MgAl2GeN4 (I-42m) by RPA@r2SCAN → energy of formation -1.13 eV/atom
C$_5$FeSe$_5$ (C2/c, No. 15) by rVV10 → energy of formation 0.92 eV/atom
NbMoSi (Pnma, No. 62) by WC (remark: doubtful: it includes the strain energy of another functional's geometry) → energy of formation -0.52 eV/atom
divanadium carbide (V$_2$C) (P$\bar{3}$m1, No. 164) by TPSS (remark: doubtful: it includes the strain energy of another functional's geometry) → energy of formation -0.54 eV/atom; vs measured: V2C (phase not stated): formation enthalpy = -147.5 kJ/mol, or -0.5096 eV/atom (298 K)
W$_2$MnTe$_4$Se$_2$ (P3m1, No. 156) by LDA (remark: not the ground state; doubtful: it includes the strain energy of another functional's geometry) → energy of formation -0.11 eV/atom
Nb2SSeTe2 (P3m1), P3m1 order with 10% unlike pairs by optB88-vdW (remark: doubtful: it includes the strain energy of another functional's geometry) → energy of formation -0.75 eV/atom
Mn5Co (P-62m) by r2SCAN+rVV10 → energy of formation 0.42 eV/atom
Ga$_7$AlN$_4$P$_4$ (P3m1, No. 156) by PET-OMat-S (machine-learned potential) → energy of formation -0.25 eV/atom
ZnGeO3 (P21/m) by MACE-MPA-0+D3(BJ) (machine-learned potential) → energy of formation -1.73 eV/atom
MgNiSn$_2$O$_6$ (R3, No. 146) by MS0 (remark: doubtful: it includes the strain energy of another functional's geometry) → energy of formation -1.93 eV/atom
Y$_2$InGa$_2$P$_5$ (I4mm, No. 107) by PBEsol → energy of formation -0.60 eV/atom
Ga$_3$B$_5$N$_6$As$_2$ (Pmm2, No. 25) by MS-B86bl (remark: doubtful: it includes the strain energy of another functional's geometry) → energy of formation 0.13 eV/atom